DFT results

formula, system, method, remark, Hirshfeld moment on W [Bohr magnetons], total magnetic moment [Bohr magnetons]
"one W atom on free-standing monolayer 1T-TiS2 with two S vacancies, one in each face and as close as they can be", at the transition state for passing through, r2SCAN+rVV10, the spin state depends on the k-mesh, 0.07, 3.99
one W atom on a perfect GaSe monolayer without a substrate, at the transition state for passing through, r2SCAN+rVV10, the spin state depends on the k-mesh; the top is a crossing of two electronic states, 4.38, 4
one W atom on free-standing graphene with a divacancy whose 4 rim atoms are replaced by N and O in turn, at the transition state for passing through, r2SCAN+rVV10, the spin state depends on the k-mesh, 0.07, 0
single W atom on freestanding 1T-HfS2 monolayer with one S vacancy in the top S layer, where it lands from below, r2SCAN+rVV10, the spin state depends on the k-mesh, 0.49, 2